V₃C (0 1 0) (Cmcm), 12.6 Å film | optPBE-vdW (remark: doubtful: it includes the strain energy of another functional's geometry) | surface energy γ 2.9 J m-2
Mg₅Ag₄Cu (P4/mmm) | PET-OMat-S (machine-learned potential) | c44 49.60 GPa | Voigt-Reuss-Hill Poisson ratio ν_VRH 0.300 | aggregate compressional wave velocity VP 4.220 km/s | S-wave velocity of the polycrystalline material 2.256 km/s | θD from elastic constants 286.6 K
ilmenite-type ZnGeO3 (R-3) | evGW0@r2SCAN | calculated widest band gap in the vicinity of the Fermi level 4.910 eV | calculated HOMO-LUMO energy gap ΔEHL 4.910 eV
hexagonal InGaO₃ (P6₃/mmc), In-site Cr (Cr_In), 1 in 6 | HSE06 | calculated HOMO-LUMO energy gap ΔEHL 2.994 eV | total spin moment per cell 3 μ_B | highest spin magnetic moment among all atomic sites 2.670 μ_B
KMg₂Cd₂As₃ (R3̄m) | HSE06 | calculated Eg 0.8 eV
Mg2PdBi (P4/mmm), Ag substituting for Mg, 1 in 16 | r2SCAN | substitution energy 0.7 eV
CdAl4Sb2As2Se (Pm) | B1WC | threshold energy for strong absorption (10 per micrometer) 2.865 eV | R(589 nm) 29.86 % | refractive index n (λ = 589 nm) 3.407 | extinction coefficient at 589 nm 0.091 | refractive index n (λ = 193 nm) 1.414 | extinction coefficient at 193 nm 2.666
PtNi₈ (1 0 0) (I4/mmm), 15.0 Å film | HSEsol (remark: doubtful: the cells may be in different spin or electronic states, so their differences needn't come from the stated change) | density of electronic states g(E) within roughly 0.2 eV on either side of the Fermi level 0.213 states/eV per atom | spin polarization ratio near the Fermi energy -6.45 % | highest spin magnetic moment among all atomic sites 1.129 μ_B
Ti3GaN (P4/mbm) | r2SCAN+SOC | density of electronic states g(E) within roughly 0.2 eV on either side of the Fermi level 0.702 states/eV per atom
Sc2S3 (C2/c), (010) surface, 21.7 Å film | r2SCAN | surface energy γ 0.5 J m-2
Mg₂HgS₃ (0 1 0) (Fdd2), 6.1 Å film | HSE12 | ionization potential 6.9 eV
LiF₂H (P6₃/mmc), neutral F vacancy (V_F), 32-atom cell | PBEsol | total spin moment per cell 1 μ_B | highest spin magnetic moment among all atomic sites 0.355 μ_B